tetragonal intermetallic ScMn2Pd5 (I4/mmm, no. 139) | r²SCAN | Vzz at the Sc nucleus: -0.43 ×10²¹ V/m² | Sc quadrupolar asymmetry parameter ηQ: 0.00 | unsigned quadrupole coupling constant (QCC) of Sc: 2.28 MHz | max. NQR freq. (Sc): 0.489 MHz | Vzz at the Mn nucleus: -1.87 ×10²¹ V/m² | Mn quadrupolar asymmetry parameter ηQ: 0.00
orthorhombic Sc6PS4 (Cmcm, no. 63) | r²SCAN | Vzz at the P nucleus: 4.10 ×10²¹ V/m² | P quadrupolar asymmetry parameter ηQ: 0.56